{"compound": "baddeleyite (zirconia)", "system": "substitutional manganese impurity at the zirconium site (Mn_{Zr}), charge +1, spin 2, about C1 symmetry, nucleus: Mn with 6 O at 1.83 to 2.05 Å, part of the defect and with the most spin", "method": "r2SCAN on HSE06 geometries", "remark": "not checked against measurements", "e²Qq/h (⁵⁵Mn) [MHz]": 23.8}
{"compound": "tetragonal SrTiO3", "space_group": "I4/mcm", "system": "Mn on Ti's site, charge -2, spin 5/2, about Ci symmetry, nucleus: Mn with 6 O at 2.08 to 2.09 Å, part of the defect and with the most spin", "method": "hybrid DFT (HSE06)", "remark": "not checked against measurements; some of the distortion may be the host's own", "e²Qq/h (⁵⁵Mn) [MHz]": -4.35, "η_EFG": 0.40}
{"compound": "cubic yttrium oxide", "space_group": "Ia-3", "system": "substitutional Mn on the Y site, charge -1, spin 5/2, on the Y site with 6 O at a mean 2.28 Å, about S6 symmetry, nucleus: Mn with 6 O at 2.30 Å, part of the defect and with the most spin", "method": "hybrid DFT (HSE06)", "remark": "not checked against measurements", "e²Qq/h (⁵⁵Mn) [MHz]": 29.5, "η_EFG": 0.00}